Computed values

Crystal; Symmetry; Theory; Result
CoCu3Be4; P4/mmm, No. 123; r2SCAN; "interband ε2 (3 eV) 6.2; interband ε2 (5 eV) 7.9"
Ni2RhPd; P4/mmm; r2SCAN; "nearest neighbours (Ni–Rh) 2.57 Å; nearest neighbours (Ni–Pd) 2.63 Å"
CdH2P2O7; C2/c, No. 15; r2SCAN; distance to the next valence band 0.00 eV
Na2Sr2Tl; I4/mmm; r2SCAN; states at Fermi level with spin-orbit coupling 0.57 per eV per atom
ZnSbBO5; C2/c, No. 15; HSE06; calculated band gap 4.4 eV
Ra2NpO2(PO4)2; C2/m; r2SCAN+U; volume 17 Å³ per atom
La4PdGe2; I-42d, No. 122; r2SCAN; "reflectance (450 nm) 48 %; reflectance (550 nm) 50 %; reflectance (633 nm) 51 %; reflectance (650 nm) 51 %"
Cs4Mg3Cl10; I4/mmm, No. 139; r2SCAN+rVV10; "mean Bader basin volume (Cs) 35.2 Å³; mean Bader basin volume (Mg) 5.6 Å³; mean Bader basin volume (Cl) 30.7 Å³"